amorphous SiO<sub>2</sub> with a surface OH density of 4.1 nm⁻², reaction O-H* + O-Ge(OH)3* → (O)2Ge(OH)2* + H2O (condensation; following O-H* + GeCl4 → O-GeCl3* + HCl and then O-GeCl3* + H2O → O-GeCl2(OH)* + HCl and then O-GeCl2(OH)* + H2O → O-GeCl(OH)2* + HCl and then O-GeCl(OH)2* + H2O → O-Ge(OH)3* + HCl; the grafted Ge is bonded to one O of the surface), calculated in a cell of 1.45 square nanometers | r²SCAN+rVV10 (remark: not checked against measurements; one patch of a glass that a learned potential made) | energy barrier 0.58 eV
H-terminated Si(111) (one H per surface Si atom), etch step (*Si)3SiH + OH(g) → (*Si)3Si• + H2O(g) (OH• taking H), computational cell spanning 1.15 nm² in the surface plane | r²SCAN+rVV10 (remark: this method missed its lab check on barriers; a lower path may exist; no saddle was found; semilocal DFT tends to lower or remove radicals' barriers) | E<sub>act</sub> (measured from the beginning of the reaction pathway) 0.00 eV | maximum energy increase from any state to any later state along the reaction path, counting desorption 0.14 eV
Ge(001)-(2×1):H surface, apart from the reacting sites, reaction CH2CH(CH3)2* → H* + CH2C(CH3)2(g) (β-hydride elimination; the group's β H atom goes to the Ge atom that bore the alkyl) at the two atoms of one dimer (Ge-CH2CH(CH3)2 and Ge-H), cell cross-section 2.56 nm² parallel to the surface | HSE06-D3(BJ)//r²SCAN+rVV10 with a CCSD(T) cluster correction (remark: not checked against measurements) | energy barrier 3.41 eV | activation energy of the reverse reaction starting from the adsorbed products 2.28 eV